We ran LC-ωPBE-D3(BJ)/SMD//B3LYP-D4 on the aqueous cleavage of the Sn-O bond of Sn(OH)3-OGa(OH)2(H2O) (a cluster model of an oxide of In, Ga, Zn or Sn, such as IGZO or ITO) by oxalic acid (3 additional explicit H₂O, etchant at 1 mol L⁻¹, path starting with binding of the new group at the metal center) (remark: this method missed its lab check; includes the metal's uptake of water; the metal may hold too few waters; forms with a further bridge, which can be much lower, were left out) and found that its ΔG of the reactant complex vs. separated reactants (25 °C) is -39.1 kJ/mol, its free energy of the Sn–O bond-forming transition state TS1 relative to the isolated reactants at 25 °C is -34.6 kJ/mol, its Gibbs free energy of the first intermediate (bond intact, new non-water ligand on the metal) relative to the separated reactants at 25 °C is -81.0 kJ/mol, its ΔG_TS2 relative to the free reactants (Sn-O bond forming, T = 25 °C) is -32.0 kJ/mol, its ΔG(IM2) relative to isolated reactants (bond unbroken, new metal-bound group other than H₂O, T = 25 °C) is -114.2 kJ/mol and its ΔG(separated reactants → Sn-O cleavage TS3) at 25 °C is -66.9 kJ/mol. When the aqueous cleavage of the Si-N bond of Si(NH2)2F-NHSiH3 (a cluster model of silicon nitride) by H3PO4 (6 further explicit waters, etchant at 1 mol/L, associative path) is calculated with PBE0-D3(BJ)/SMD//B3LYP-D4 (remark: this method missed its lab check), the ΔG of the reactant complex vs. separated reactants (25 °C) is -6.2 kJ/mol, the free energy of the Si–O bond-forming transition state TS1 relative to the isolated reactants at 25 °C is 2.8 kJ/mol, the ΔG for forming the first intermediate, an adduct, from the separate reactants at 25 °C is -44.6 kJ/mol, the TS2 free energy referenced to the free reactants (H-transfer step, T = 25 °C) is -40.4 kJ/mol, the ΔG of the second intermediate vs. separated reactants (adduct, 25 °C) is -69.2 kJ/mol and the Gibbs free energy of TS3 (Si-O bond formation) relative to the separated reactants at 25 °C is -34.2 kJ/mol.